Sc₂Ti₂Sn₂N (scandium titanium tin nitride) in I4/mmm, #139, (0 0 1)-oriented surface, 22.1 Å film by PBEsol => surface energy σ 0.8 J/m²